r2SCAN run on CuMgP₂O₇ (space group P1̄, No. 2) finished: phonon contribution to the Helmholtz free energy (T = 50 K) = 93 meV/atom, phonon contribution to the Helmholtz free energy (T = 100 K) = 92 meV/atom, phonon contribution to the Helmholtz free energy (T = 200 K) = 85 meV/atom, phonon contribution to the Helmholtz free energy (T = 298 K) = 73 meV/atom, phonon contribution to the Helmholtz free energy (T = 600 K) = 2 meV/atom, phonon contribution to the Helmholtz free energy (T = 1000 K) = -142 meV/atom
r2SCAN+rVV10 run on GeS (space group P3m1) finished: phonon contribution to the Helmholtz free energy (T = 50 K) = 34 meV/atom, phonon contribution to the Helmholtz free energy (T = 100 K) = 30 meV/atom, phonon contribution to the Helmholtz free energy (T = 200 K) = 10 meV/atom, phonon contribution to the Helmholtz free energy (T = 298 K) = -20 meV/atom, phonon contribution to the Helmholtz free energy (T = 600 K) = -155 meV/atom, phonon contribution to the Helmholtz free energy (T = 1000 K) = -391 meV/atom
r2SCAN run on Ho₂Te₄O₁₁ (space group C2/c, No. 15) finished: phonon contribution to the Helmholtz free energy (T = 50 K) = 61 meV/atom, phonon contribution to the Helmholtz free energy (T = 100 K) = 59 meV/atom, phonon contribution to the Helmholtz free energy (T = 200 K) = 47 meV/atom, phonon contribution to the Helmholtz free energy (T = 298 K) = 27 meV/atom, phonon contribution to the Helmholtz free energy (T = 600 K) = -71 meV/atom, phonon contribution to the Helmholtz free energy (T = 1000 K) = -257 meV/atom
r2SCAN run on AgAuGa2O4 (space group P-6m2) finished: phonon contribution to the Helmholtz free energy (T = 50 K) = 60 meV/atom, phonon contribution to the Helmholtz free energy (T = 100 K) = 57 meV/atom, phonon contribution to the Helmholtz free energy (T = 200 K) = 46 meV/atom, phonon contribution to the Helmholtz free energy (T = 298 K) = 27 meV/atom, phonon contribution to the Helmholtz free energy (T = 600 K) = -69 meV/atom, phonon contribution to the Helmholtz free energy (T = 1000 K) = -253 meV/atom
r2SCAN+rVV10 run on Cu₄HfTe₄ (space group I4̄2m, No. 121) finished: phonon contribution to the Helmholtz free energy (T = 50 K) = 22 meV/atom, phonon contribution to the Helmholtz free energy (T = 100 K) = 16 meV/atom, phonon contribution to the Helmholtz free energy (T = 200 K) = -10 meV/atom, phonon contribution to the Helmholtz free energy (T = 298 K) = -47 meV/atom, phonon contribution to the Helmholtz free energy (T = 600 K) = -204 meV/atom, phonon contribution to the Helmholtz free energy (T = 1000 K) = -473 meV/atom
r2SCAN+U run on perovskite HoVO₃ finished: phonon contribution to the Helmholtz free energy (T = 50 K) = 65 meV/atom, phonon contribution to the Helmholtz free energy (T = 100 K) = 63 meV/atom, phonon contribution to the Helmholtz free energy (T = 200 K) = 54 meV/atom, phonon contribution to the Helmholtz free energy (T = 298 K) = 38 meV/atom, phonon contribution to the Helmholtz free energy (T = 600 K) = -48 meV/atom, phonon contribution to the Helmholtz free energy (T = 1000 K) = -217 meV/atom
r2SCAN+U run on BaSrMnO₄ (space group I4mm, No. 107) finished: phonon contribution to the Helmholtz free energy (T = 50 K) = 54 meV/atom, phonon contribution to the Helmholtz free energy (T = 100 K) = 53 meV/atom, phonon contribution to the Helmholtz free energy (T = 200 K) = 42 meV/atom, phonon contribution to the Helmholtz free energy (T = 298 K) = 23 meV/atom, phonon contribution to the Helmholtz free energy (T = 600 K) = -74 meV/atom, phonon contribution to the Helmholtz free energy (T = 1000 K) = -259 meV/atom
r2SCAN run on Ca2BN2Cl (space group Pnma) finished: phonon contribution to the Helmholtz free energy (T = 50 K) = 74 meV/atom, phonon contribution to the Helmholtz free energy (T = 100 K) = 72 meV/atom, phonon contribution to the Helmholtz free energy (T = 200 K) = 62 meV/atom, phonon contribution to the Helmholtz free energy (T = 298 K) = 43 meV/atom, phonon contribution to the Helmholtz free energy (T = 600 K) = -49 meV/atom, phonon contribution to the Helmholtz free energy (T = 1000 K) = -224 meV/atom
r2SCAN run on kusachiite (Bi₂CuO₄) finished: phonon contribution to the Helmholtz free energy (T = 50 K) = 52 meV/atom, phonon contribution to the Helmholtz free energy (T = 100 K) = 49 meV/atom, phonon contribution to the Helmholtz free energy (T = 200 K) = 35 meV/atom, phonon contribution to the Helmholtz free energy (T = 298 K) = 13 meV/atom, phonon contribution to the Helmholtz free energy (T = 600 K) = -94 meV/atom, phonon contribution to the Helmholtz free energy (T = 1000 K) = -293 meV/atom
r2SCAN+rVV10 run on CdSbP (space group C2, No. 5) finished: phonon contribution to the Helmholtz free energy (T = 50 K) = 29 meV/atom, phonon contribution to the Helmholtz free energy (T = 100 K) = 23 meV/atom, phonon contribution to the Helmholtz free energy (T = 200 K) = -1 meV/atom, phonon contribution to the Helmholtz free energy (T = 298 K) = -36 meV/atom, phonon contribution to the Helmholtz free energy (T = 600 K) = -186 meV/atom, phonon contribution to the Helmholtz free energy (T = 1000 K) = -443 meV/atom
r2SCAN+rVV10 run on Rb₂TeSe₄ (space group C2/m, No. 12) finished: phonon contribution to the Helmholtz free energy (T = 50 K) = 17 meV/atom, phonon contribution to the Helmholtz free energy (T = 100 K) = 9 meV/atom, phonon contribution to the Helmholtz free energy (T = 200 K) = -22 meV/atom, phonon contribution to the Helmholtz free energy (T = 298 K) = -64 meV/atom, phonon contribution to the Helmholtz free energy (T = 600 K) = -239 meV/atom, phonon contribution to the Helmholtz free energy (T = 1000 K) = -531 meV/atom
r2SCAN run on ordered AgBSe₀.₅S₁.₅ (space group C2, No. 5) finished: phonon contribution to the Helmholtz free energy (T = 50 K) = 52 meV/atom, phonon contribution to the Helmholtz free energy (T = 100 K) = 48 meV/atom, phonon contribution to the Helmholtz free energy (T = 200 K) = 32 meV/atom, phonon contribution to the Helmholtz free energy (T = 298 K) = 8 meV/atom, phonon contribution to the Helmholtz free energy (T = 600 K) = -106 meV/atom, phonon contribution to the Helmholtz free energy (T = 1000 K) = -313 meV/atom
r2SCAN+rVV10 run on Sr₃AlP₃ (space group Pnma, No. 62) finished: phonon contribution to the Helmholtz free energy (T = 50 K) = 35 meV/atom, phonon contribution to the Helmholtz free energy (T = 100 K) = 31 meV/atom, phonon contribution to the Helmholtz free energy (T = 200 K) = 14 meV/atom, phonon contribution to the Helmholtz free energy (T = 298 K) = -14 meV/atom, phonon contribution to the Helmholtz free energy (T = 600 K) = -141 meV/atom, phonon contribution to the Helmholtz free energy (T = 1000 K) = -369 meV/atom
r2SCAN+rVV10 run on Ga3AsSe3 (space group Cm) finished: phonon contribution to the Helmholtz free energy (T = 50 K) = 30 meV/atom, phonon contribution to the Helmholtz free energy (T = 100 K) = 26 meV/atom, phonon contribution to the Helmholtz free energy (T = 200 K) = 5 meV/atom, phonon contribution to the Helmholtz free energy (T = 298 K) = -27 meV/atom, phonon contribution to the Helmholtz free energy (T = 600 K) = -166 meV/atom, phonon contribution to the Helmholtz free energy (T = 1000 K) = -410 meV/atom
r2SCAN run on KSi2N3 (space group Cmc21) finished: phonon contribution to the Helmholtz free energy (T = 50 K) = 97 meV/atom, phonon contribution to the Helmholtz free energy (T = 100 K) = 97 meV/atom, phonon contribution to the Helmholtz free energy (T = 200 K) = 92 meV/atom, phonon contribution to the Helmholtz free energy (T = 298 K) = 83 meV/atom, phonon contribution to the Helmholtz free energy (T = 600 K) = 23 meV/atom, phonon contribution to the Helmholtz free energy (T = 1000 K) = -106 meV/atom
r2SCAN run on ordered In₀.₇₅Ga₀.₂₅N (space group Cm, No. 8) finished: phonon contribution to the Helmholtz free energy (T = 50 K) = 65 meV/atom, phonon contribution to the Helmholtz free energy (T = 100 K) = 63 meV/atom, phonon contribution to the Helmholtz free energy (T = 200 K) = 52 meV/atom, phonon contribution to the Helmholtz free energy (T = 298 K) = 34 meV/atom, phonon contribution to the Helmholtz free energy (T = 600 K) = -57 meV/atom, phonon contribution to the Helmholtz free energy (T = 1000 K) = -233 meV/atom